Calculated properties

## Zn4SSe3 (P-4m2), Cu substituting for Zn (next to 4 Se), 1 in 16
DFT (PBEsol) results
substitution energy: 1.47 eV

## monoclinic Nb2Mo4IrAl (Pm, No. 6), V_Al^0 defect, calculated in a cell of 32 atoms
HSE06 hybrid DFT results
density of states within about 0.4 eV of the Fermi level: 0.787 states/eV per atom

## triclinic Ba2LaRuO6 (P-1, No. 2), Lu_Ba defect, sublattice concentration 1/6
HSE06 hybrid DFT results
remark: not the ground state
calculated gap between filled and empty levels: 0.318 eV
net spin moment of the cell: 8 μB

## NiV2Se4, (010) slab, ~8 Å thick
DFT (PBEsol) results
lattice constant a: 6.068 Å
lattice constant b: 11.36 Å
mean distance to the nearest neighbour: 2.354 Å
height between the outermost atoms: 7.283 Å

## trigonal Hf3FeCo2 (P-3m1, No. 164)
BEEF-vdW results
density of states within about 0.4 eV of the Fermi level: 0.650 states/eV per atom
spin polarisation near the Fermi level: 30.10 %
largest spin moment on one atom: 1.024 μB

## rhombohedral Co2PdNi4 (R-3m, No. 166)
MACE-MPA-0 (machine-learned potential) results
shear modulus (Hill average): 96.94 GPa
Young's modulus (Hill average): 251.1 GPa
elastic constant C11: 355.7 GPa
elastic constant C12: 148.7 GPa
elastic constant C13: 112.1 GPa
elastic constant C33: 381.4 GPa

## rhombohedral FeGa (R-3m, No. 166)
r2SCAN+rVV10 results
density of states within about 0.4 eV of the Fermi level: 0.449 states/eV per atom
spin polarisation near the Fermi level: -57.34 %
largest spin moment on one atom: 2.704 μB

## orthorhombic LiH2SeI (Pmma, No. 51), Li_i^0 defect, 40-atom supercell, elemental reference states
r2SCAN meta-GGA results
defect formation energy: -0.49 eV